* elementary step MoOCl$_{4}$* → MoOCl$_{3}$* + Cl* on CH$_{3}$-covered Mo(321) with 7.2 preadsorbed CH$_{3}$ per nm², 1.11 nm² surface supercell: RPBE//rev-vdW-DF2 (remark: the saddle has no imaginary mode on a rigid slab; the layer rearranges into a higher form than its reference, and a lower one may exist; the search may have missed a lower arrangement of the layer; any barrier to entering the layer is left out) energy of the transition state relative to the gas-phase reactant 0.51 eV